Simulation summary

With r2SCAN+rVV10, we obtain for zinc atom replacing gallium in a free-standing GaTe monolayer a stable charge state at midgap Fermi level of -1 e. Calculations on Cr on W's site in free-standing monolayer 2H-WS2 with dielectric-dependent range-separated hybrid r2SCAN (remark: a charge is only barely stable) yield a stable charge state at midgap Fermi level of 0.00 e, a stable charge state, max. of 1 e and a lowest accessible stable charge state q of -1 e. With HSE06, we obtain for an adatom of Ni on free-standing pentagonal monolayer PdSe2 a stable charge state at midgap Fermi level of 0.00 e, a stable charge state, max. of 0.00 e and a lowest accessible stable charge state q of -1 e. Calculations on atomic oxygen adsorbed on suspended monolayer 2H-MoS2 subjected to 2% equibiaxial tension with rev-vdW-DF2 yield a stable charge state at midgap Fermi level of 0.00 e. Calculations on free-standing 2H-WSe2 monolayer with an adsorbed Cu atom with rev-vdW-DF2 yield a stable charge state at midgap Fermi level of 0.00 e. Calculations on free-standing 2H-MoSe2 monolayer with an adsorbed P atom with dielectric-dependent range-separated hybrid r2SCAN yield a stable charge state at midgap Fermi level of 0.00 e, a stable charge state, max. of 1 e and a lowest accessible stable charge state q of -1 e. Calculations on substitutional W on the Se site of freestanding single-layer Janus WSSe (2H phase) with r2SCAN+rVV10 yield a stable charge state at midgap Fermi level of 0.00 e. With rev-vdW-DF2, we obtain for I on N's site in free-standing monolayer h-BN (remark: a further charge may be stable) a stable charge state at midgap Fermi level of 0.00 e. Calculations on S substituting for Pt in free-standing monolayer 1T-PtS2 with rev-vdW-DF2 yield a stable charge state at midgap Fermi level of 0.00 e. Calculations on Ni on Hf's site in free-standing monolayer 1T-HfS2 with rev-vdW-DF2 yield a stable charge state at midgap Fermi level of 0.00 e. With r2SCAN+rVV10, we obtain for Te-site Au in free-standing 2H-MoTe2 single layer a stable charge state at midgap Fermi level of 0.00 e. With r2SCAN+rVV10, we obtain for Nb substituting for Pt in free-standing monolayer 1T-PtSe2 a stable charge state at midgap Fermi level of 0.00 e. Calculations on substitutional S on the Se site of freestanding single-layer Janus MoSSe (2H phase) with r2SCAN+rVV10 yield a stable charge state at midgap Fermi level of 0.00 e. Calculations on phosphorus atom replacing indium in a free-standing InSe monolayer with HSE06 yield a stable charge state at midgap Fermi level of 0.00 e, a stable charge state, max. of 2 e and a lowest accessible stable charge state q of 0.00 e. With HSE06, we obtain for fluorine atom replacing selenium in a free-standing GaSe monolayer a stable charge state at midgap Fermi level of 1 e, a stable charge state, max. of 1 e and a lowest accessible stable charge state q of -1 e. Calculations on monolayer 1T-ZrS2 (free-standing) containing O2_S with HSE06 yield a stable charge state at midgap Fermi level of 0.00 e, a stable charge state, max. of 2 e and a lowest accessible stable charge state q of 0.00 e.